Calculated properties

crystal, space group, system, functional, result
monoclinic Ta6W3Ru, P2_1/m, -, r2SCAN, net magnetic moment μ 0.00 μB per atom
rhombohedral CdGaPS, R3m, -, a search for surface states (r2SCAN), calculated intrusion of empty surface bands into the bulk gap 0.00 eV; calculated intrusion of filled surface bands into the bulk gap 0.00 eV; calculated total extent of surface states into the band gap 0.00 eV
monoclinic Pb16Zn4Ti3GeNb8O48 (001), Cm, -, r2SCAN, surface energy γ 0.77 J m⁻²
PdAu3, I4/mmm, (112) surface, r2SCAN, E_vac − EF 5.20 eV